We ran r2SCAN on the (001) facet of Pb₂O₃ (lead sesquioxide) in P2₁/c (outermost layer Pb (out of PbO), subsurface O, O (out of PbO), Pb, O, O, Pb, PbO, O, O, PbO and Pb, from the bulk band edges) and found that its EA is 4.12 eV. We ran HSE06 on the (112̄0) facet of aluminum sulfide (Al₇S₁₀) in R32 (outermost layer 2 S, subsurface 2 Al, from the bulk band edges) and found that its EA is 3.69 eV. We ran HSE06 on Bi₂Ca₂O₂S₃(201̄) surface in C2/m (outermost layer S, subsurface Bi, from the bulk band edges) and found that its EA is 2.96 eV. We ran r2SCAN on SrLaO₄(100) surface in Cm (outermost layer O, subsurface O, O and Sr, from the bulk band edges) and found that its EA is 5.19 eV. We ran r2SCAN+U on the (010) surface of Ca2TaVO6 in P21/c (ending in 2 O over Ca, from the bulk band edges) and found that its EA is 3.57 eV. When the (112) facet of zirconium tin oxide (Zr₃SnO₈) in I4̄2m (outermost layer 2 O, subsurface O, from the bulk band edges) is calculated with HSE06, the EA is 2.50 eV. We ran HSE06 on ordered Mg₀.₅Hg₀.₅O(011̄2) surface in R3̄m (outermost layer O, subsurface MgHg, from the bulk band edges) and found that its EA is 3.57 eV. When the (100) surface of SrCaCoF7 in Pnma (ending in F over CaF4, from the bulk band edges) is calculated with HSE06, the EA is 5.41 eV. When the (013) surface of Ba4TeSe2S in Imma (ending in half a plane of Ba over Se3S, from the bulk band edges) is calculated with r2SCAN+rVV10, the EA is 1.66 eV. We ran HSE06 on W₃TeO₁₂(100) surface in P1 (outermost layer 2 O, subsurface O and 2 W, from the bulk band edges) and found that its EA is 6.68 eV. We ran HSE06 on ordered PbZr₀.₇₅Ti₀.₂₅O₃(100) surface in I4mm (outermost layer half a plane of Pb₄O₄, subsurface Zr₃TiO₈, from the bulk band edges) and found that its EA is 2.75 eV. When the (110) surface of ZnSc2Se4 in Fd-3m (ending in half a plane of ScSe2 over ZnScSe2, from the bulk band edges) is calculated with r2SCAN, the EA is 5.42 eV. When orthorhombic perovskite sodium magnesium fluoride(001) surface (outermost layer 2 F, subsurface F, from the bulk band edges) is calculated with r2SCAN, the EA is 0.99 eV. When the (100) surface of CsSrF3 in Pm-3m (ending in half a plane of CsF over SrF2, from the bulk band edges) is calculated with r2SCAN, the EA is -0.03 eV. We ran HSE06 on NbCu₃Te₃Se(101̄1) surface in R3m (outermost layer half a plane of Cu, subsurface Te, from the bulk band edges) and found that its EA is 3.29 eV. When the (001) facet of calcium manganese oxide (Ca₃Mn₂O₆) in I4/mmm (outermost layer O, subsurface Ca, from the bulk band edges) is calculated with HSE06, the EA is 2.57 eV. We ran HSE06 on the (111̄) facet of lanthanum bismuth oxide (LaBiO₄) in C2/c (outermost layer O, subsurface Bi, from the bulk band edges) and found that its EA is 5.62 eV. We ran HSE06 on Fe₂Cu₂Sr₃O₅S₂(101) surface in I4/mmm (outermost layer half a plane of Sr, subsurface O, from the bulk band edges) and found that its EA is 1.40 eV. When InAgTeS(111̄) surface in Cc (outermost layer Te, subsurface In, Te and In, from the bulk band edges) is calculated with HSE06, the EA is 4.46 eV. When the (001) facet of gadolinium tantalum oxide (GdTa₃O₉) in P2₁/m (outermost layer 2 O, subsurface Gd, from the bulk band edges) is calculated with r2SCAN, the EA is 3.20 eV. We ran r2SCAN on the (101̄4) facet of barium iridium tantalum oxide (Ba₄Ir₃TaO₁₂) in R3̄m (outermost layer half a plane of Ba₂O₂, subsurface Ir, from the bulk band edges) and found that its EA is 2.66 eV. We ran HSE06 on the (001) surface of α-FeP4 in P21/c (ending in P over 2 P and P, from the bulk band edges) and found that its EA is 3.72 eV. When wurtz-stannite HgCu₂SiSe₄(010) surface (outermost layer 2 Se, subsurface 2 Cu, from the bulk band edges) is calculated with HSE06, the EA is 4.47 eV. We ran r2SCAN on the (31-2) surface of Bi2MnS4 in C2/m (ending in S over Bi, S and BiS2, from the bulk band edges) and found that its EA is 3.46 eV.